Within PBEsol, Pt1 Si1 Ti1 (Pnma, no. 62) is found to have a ΔEf of -1.08 eV/atom. SnS2 (Fd-3m) was studied in PBE+D3 (remark: doubtful: it includes the strain energy of another functional's geometry), where its ΔEf equals -0.48 eV/atom. In the lab, SnS2 (P-3m1) shows a formation enthalpy of -153.6 kJ/mol (298 K). Within PBEsol+D3(BJ), a nanosheet of Bi1 Sb1 Te3 (R3m, no. 160) (1L nanosheet) (remark: doubtful: it includes the strain energy of another functional's geometry) is found to have a ΔEf of -0.01 eV/atom. Within r²SCAN+D3(BJ), ZrSn3S8 (P-3m1) is found to have a ΔEf of -0.85 eV/atom.